Calculated properties

We ran DFT (r2SCAN) on Na2YScSe2S2 (space group P2/m) and found that its formation energy is -2.0 eV per atom.

We ran hybrid DFT (HSE06) on changchengite (BiIrS) and found that its calculated smallest direct gap is 1.786 eV.

We ran PET-OMat-S+D3(BJ) (machine-learned potential) on ordered Cd0.6Hg0.4Te (space group Imm2) and found that its shear modulus (Hill average) is 10.88 GPa, its Young's modulus (Hill average) is 29.84 GPa, its Poisson's ratio (Hill average) is 0.371, its longitudinal speed of sound in a polycrystal is 2.851 km/s, its transverse speed of sound in a polycrystal is 1.289 km/s and its elastic Debye temperature is 132.4 K.

We ran PET-OMat-S (machine-learned potential) on Cs2CaMnBr6 (space group P-3m1) and found that its formation energy is -1.8 eV per atom.

We ran hybrid DFT (HSE06) on In4Ga2As3PSb2 (space group P1) and found that its formation energy is -0.3 eV per atom.

We ran DFT (PBEsol) on MnFeAuC (space group P2/m) and found that its density of states within about 0.4 eV of the Fermi level is 0.691 states/eV per atom, its spin polarisation near the Fermi level is -34.88 %, its shear modulus (Hill average) is 82.21 GPa, its Young's modulus (Hill average) is 216.9 GPa, its highest zone-centre vibration of the computed cell is 694.2 cm⁻¹ and its largest spin moment on one atom is 2.125 μB.

When Ga2AgNb (space group P4/mmm) is calculated with DFT (PBEsol), the density of states within about 0.2 eV of the Fermi level is 0.301 states/eV per atom, the Drude plasma energy (mean over directions) is 4.981 eV, the Drude plasma energy (in the basal plane) is 4.835 eV, the Drude plasma energy (along c) is 5.261 eV, the resistivity times mean free path, ρλ (mean over directions) is 16.62 10⁻¹⁶ Ω m² and the resistivity times mean free path, ρλ (in the basal plane) is 17.69 10⁻¹⁶ Ω m².

When BiHgAgF6 (space group P3) is calculated with DFT (PBEsol) (remark: doubtful), the hole mass (harmonic mean over directions) is 6.316 m_e.

When HgPbSeTe (space group P3m1) (on the lattice of CdHgSeTe) is calculated with hybrid DFT (HSE06) (remark: doubtful: a control may not isolate what it is meant to, or may not be quite as described), the calculated band gap is 0.4 eV.

We ran DFT (LDA) on ordered Sn0.4Ge0.6S0.4Se0.6 (space group R3m) (remark: doubtful: it relaxed to a cell whose proportions differ from the given one's by over 8%; without LO-TO splitting) and found that its highest zone-center phonon frequency is 247 cm⁻¹.

When Al2S3 (space group C2/m) (-3% biaxial strain in the (001) plane) is calculated with r2SCAN+D3(BJ), the longest distance from S to its first shell of neighbours is 2.295 Å and the strain normal to the (001) plane is 1.594 %.

We ran PBEsol+SOC on BaCuZn2 (space group R3m) and found that its density of states within about 0.2 eV of the Fermi level is 0.598 states/eV per atom and its mean Fermi velocity is 5.264 10⁵ m/s.

We ran DFT (PBEsol) on SnPb2MgTe4 (space group P2/m) and found that its bulk modulus is 46 GPa.

When NiScF6 (space group R-3) (at 3 GPa) is calculated with DFT (r2SCAN), the net magnetic moment is 0.4 μB per atom.

We ran SevenNet-l3i5 (machine-learned potential) on Cu2PS4 (space group I-42m) (+2.4% biaxial strain in the (001) plane, other dimensions held) (remark: without LO-TO splitting) and found that its highest zone-center phonon frequency is 454 cm⁻¹.

When Au4Pt (space group I4/m) (+1.5% biaxial strain in the (100) plane) is calculated with r2SCAN+SOC, the volume is 17 Å³ per atom.

When In3AlP2As2 (space group Amm2) is calculated with DFT (PBEsol), the lowest optical phonon at the zone centre (negative if imaginary) is 43.80 cm⁻¹.

When CaS2 (space group I4/mcm) is calculated with PET-OMat-S (machine-learned potential), the elastic constant C44 is 28.48 GPa, the Poisson's ratio (Hill average) is 0.245, the longitudinal speed of sound in a polycrystal is 5.960 km/s, the transverse speed of sound in a polycrystal is 3.462 km/s and the elastic Debye temperature is 413.0 K.

When RuV2 (space group P4/mmm) is calculated with SevenNet-l3i5 (machine-learned potential), the volume is 13 Å³ per atom.

When Pt3ZrMg2 (space group P4/mmm) is calculated with DFT (PBEsol) (remark: doubtful), the density of states within about 0.2 eV of the Fermi level is 0.478 states/eV per atom.

When Ru2VZr (space group P4/mmm) is calculated with PBEsol+SOC, the net magnetic moment is 0.2 μB per atom.

When CdCu2GeS2Se2 (space group Fmm2) (-1.2% biaxial strain in the (001) plane) is calculated with DFT (r2SCAN) (remark: without LO-TO splitting), the highest zone-center phonon frequency is 344 cm⁻¹.

We ran r2SCAN-L on ordered Hf0.5Zr2.5Rh2Cu (space group I4mm) (+1.5% biaxial strain in the (110) plane) and found that its calculated band gap is 0.0 eV.

When ordered Ta0.5Nb0.5B2 (space group Pmmm) (1 + 1 superlattice) is calculated with DFT (PBEsol), the density of states within about 0.4 eV of the Fermi level is 0.324 states/eV per atom, the shear modulus (Hill average) is 218.7 GPa, the Young's modulus (Hill average) is 531.4 GPa, the Drude plasma energy (mean over directions) is 8.514 eV, the resistivity times mean free path, ρλ (mean over directions) is 6.128 10⁻¹⁶ Ω m² and the Poisson's ratio (Hill average) is 0.215.